DFT results

[r2SCAN+rVV10] HgCdSe2 in Cm: shear modulus of elasticity = 13.5 GPa, E-modulus = 37.4 GPa, Poisson's ratio = 0.38, theoretical density = 6.81 g/cm^3, B = 53.7 GPa, Ranganathan–Ostoja-Starzewski anisotropy index = 1.5
[r2SCAN] Ce6Mg23P in Fm-3m: magnetic moment on the cerium atom = 1.06 μB, magnetic moment on the phosphorus atom = -0.04 μB
[r2SCAN+rVV10] KNa₂GdI₆ in C2, monoclinic: theoretical electronic band gap = 2.68 eV
[HSE06] Ca₃NiTiO₆ in R-3c, rhombohedral: theoretical smallest valence-to-conduction band separation at the same k-point = 4.60 eV